First-principles data

crystal; space group; case; functional; remark; result
α-Al2O3; R-3c; Ge on Al's site, charge -1, no free-carrier scattering, 1e20 defects/cm³, averaged over directions; PBEsol (partly with r2SCAN force constants) + T-matrix and Boltzmann transport; the same calculation in r2SCAN missed its lab check on dopants that give free carriers; phonon thermal conductivity at 300 K with the defect's mass mismatch but unchanged force constants 31.6 W/mK
B3 aluminium arsenide; -; substitutional beryllium impurity at the aluminum site, 1E20 defects/cc, defect charge -1, free-carrier scattering off; r2SCAN + T-matrix and Boltzmann transport; "this method missed its lab check on dopants that give free carriers; the defect's scattering is probably a little low"; "κ_lat at 300 K with boundary scattering (L = 20 nm) 8.61 W/mK; κ_lat at 300 K with boundary scattering (L = 100 nm) 22.9 W/mK; κ_lat at 300 K with boundary scattering (L = 1000 nm) 52.2 W/mK"
monoclinic hafnium(IV) oxide; P2₁/c; substitutional lanthanum impurity at the hafnium site, q = -1, defect density 1×10²⁰ cm⁻³, without phonon-carrier scattering, orientational average; r2SCAN + T-matrix and Boltzmann transport; "this method missed its lab check on dopants that give free carriers; the host's anharmonic force constants fit less well than usual"; phonon thermal conductivity at 300 K with the defect's mass mismatch but unchanged force constants 12.9 W/mK
diamond cubic elemental silicon; Fd3̄m; substitutional ruthenium, charge state 0, 1×10²⁰ defects per cm³; r2SCAN + T-matrix and Boltzmann transport; this method missed its lab check; "phonon thermal conductivity at 300 K with the defect's mass mismatch but unchanged force constants 84.3 W/mK; lattice thermal conductivity κ_L at 300 K including only the force-constant perturbation of the defect 133 W/mK"
zinc-blende gallium monoarsenide; F4̄3m; substitutional germanium impurity at the arsenic site, 1E20 defects/cc, defect charge -1, free-carrier scattering off; HSE06 (partly with r2SCAN force constants) + T-matrix and Boltzmann transport; "the same calculation in r2SCAN missed its lab check on dopants that give free carriers; the defect's scattering is probably a little low; the change in the bonds probably reaches beyond the atoms calculated"; lattice thermal conductivity κ_L at 300 K including only the force-constant perturbation of the defect 42.9 W/mK
4H-carborundum; -; substitutional iron impurity at the silicon site, 4H structure, defect on Si_h with net charge -1 and 5 unpaired electrons, carrier scattering not included, 1e20 defects per cm³, mean over crystal directions; HSE06 (partly with r2SCAN force constants) + T-matrix and Boltzmann transport; "the same calculation in r2SCAN missed its lab check on dopants that give free carriers; the defect's scattering is probably a little low; leaves out scattering by the defect's spin or reorientation"; "κ_lat at 300 K with boundary scattering (L = 20 nm) 26.1 W/mK; κ_lat at 300 K with boundary scattering (L = 100 nm) 57.2 W/mK; κ_lat at 300 K with boundary scattering (L = 1000 nm) 112 W/mK"
alpha-gallium mononitride; -; substitutional platinum impurity at the gallium site, neutral charge state, spin moment 3 μ_B, defect density 1×10²⁰ cm⁻³, orientationally averaged; r2SCAN + T-matrix and Boltzmann transport; "this method missed its lab check; leaves out scattering by the defect's spin or reorientation"; "phonon thermal conductivity at 300 K with the defect's mass mismatch but unchanged force constants 110 W/mK; lattice thermal conductivity κ_L at 300 K including only the force-constant perturbation of the defect 139 W/mK"
C; Fd-3m; Ge on C's site, neutral, 1e20 defects/cm³; r2SCAN + T-matrix and Boltzmann transport; this method missed its lab check; "phonon thermal conductivity at 300 K with the defect's mass mismatch but unchanged force constants 604 W/mK; lattice thermal conductivity κ_L at 300 K including only the force-constant perturbation of the defect 1180 W/mK"
wurtzite AlN; P63mc; interstitial Mo, neutral, 1e20 defects/cm³, averaged over directions; PBEsol (partly with r2SCAN force constants) + T-matrix and Boltzmann transport; "the same calculation in r2SCAN missed its lab check; from a small supercell, whose images affect the defect strongly"; LTC at 300 K with the defect modelled as massless and altering only the interatomic force constants 174 W/mK
zinc-blende indium monophosphide; -; substitutional sodium impurity at the indium site, 1E20 defects/cc, defect charge -2, free-carrier scattering off; PBEsol (partly with r2SCAN force constants) + T-matrix and Boltzmann transport; "the same calculation in r2SCAN missed its lab check on dopants that give free carriers; the defect's scattering is probably a little low"; "κ_lat at 300 K with boundary scattering (L = 20 nm) 3.11 W/mK; κ_lat at 300 K with boundary scattering (L = 100 nm) 5.67 W/mK; κ_lat at 300 K with boundary scattering (L = 1000 nm) 9.07 W/mK"
corundum-type gallium sesquioxide; -; O vacancy, direction-averaged, defect charge +2, carrier-phonon scattering not included; PBEsol (partly with r2SCAN force constants) + T-matrix and Boltzmann transport; "the same calculation in r2SCAN missed its lab check on dopants that give free carriers; the defect's scattering is probably a little low; the change in the bonds probably reaches beyond the atoms calculated; a lower structure may have been missed; this charge state may not be the stable one"; "300 K lattice thermal conductivity at a defect density of 1E17 cm-3 15.2 W/mK; κ_lat(300 K) at a defect concentration of 1×10¹⁸ cm⁻³ 15.2 W/mK; 300 K lattice thermal conductivity at a defect density of 1E19 cm-3 15.0 W/mK; κ_latt(300 K) at a defect concentration of 1×10²⁰ cm⁻³ 13.1 W/mK; 300 K lattice thermal conductivity at a defect density of 1E21 cm-3 7.38 W/mK"
zinc-blende GaP; F-43m; B on Ga's site, neutral; PBEsol (partly with r2SCAN force constants) + T-matrix and Boltzmann transport; the same calculation in r2SCAN missed its lab check; "300 K lattice thermal conductivity at a defect density of 1E17 cm-3 96.8 W/mK; κ_lat(300 K) at a defect concentration of 1×10¹⁸ cm⁻³ 95.9 W/mK; 300 K lattice thermal conductivity at a defect density of 1E19 cm-3 87.7 W/mK; κ_latt(300 K) at a defect concentration of 1×10²⁰ cm⁻³ 54.2 W/mK; 300 K lattice thermal conductivity at a defect density of 1E21 cm-3 21.1 W/mK"
zinc-blende InAs; F-43m; Si on As's site, charge -1, no free-carrier scattering, 1e20 defects/cm³; HSE06 (partly with r2SCAN force constants) + T-matrix and Boltzmann transport; the same calculation in r2SCAN missed its lab check on dopants that give free carriers; phonon thermal conductivity at 300 K with the defect's mass mismatch but unchanged force constants 25.3 W/mK
AlSb; F-43m; As on Al's site, neutral; r2SCAN + T-matrix and Boltzmann transport; this method missed its lab check; "300 K lattice thermal conductivity at a defect density of 1E17 cm-3 62.5 W/mK; κ_lat(300 K) at a defect concentration of 1×10¹⁸ cm⁻³ 60.1 W/mK; 300 K lattice thermal conductivity at a defect density of 1E19 cm-3 46.8 W/mK; κ_latt(300 K) at a defect concentration of 1×10²⁰ cm⁻³ 21.2 W/mK; 300 K lattice thermal conductivity at a defect density of 1E21 cm-3 6.41 W/mK"
c-boron monoarsenide; -; substitutional antimony impurity at the boron site, neutral charge state; HSE06 (partly with r2SCAN force constants) + T-matrix and Boltzmann transport; "the same calculation in r2SCAN missed its lab check; rough, as it's largely extrapolated to long waves; rough, as its electronic state depends on the k-points; rough, as an atom is too loosely held to be harmonic; the force constants are rough"; 300 K lattice thermal conductivity at a defect density of 1E21 cm-3 18.4 W/mK
boron nitride (BN); F4̄3m; substitutional antimony impurity at the boron site, charge state 0, 1×10²⁰ defects per cm³; PBEsol (partly with r2SCAN force constants) + T-matrix and Boltzmann transport; "the same calculation in r2SCAN missed its lab check; from a small supercell, whose images affect the defect strongly"; "phonon thermal conductivity at 300 K with the defect's mass mismatch but unchanged force constants 335 W/mK; lattice thermal conductivity κ_L at 300 K including only the force-constant perturbation of the defect 343 W/mK"